Calculated properties

(010) N3VW2 surface [Amm2], 4.3 Å thick film / DFT (PBE) / surface energy: 2.32 J m⁻²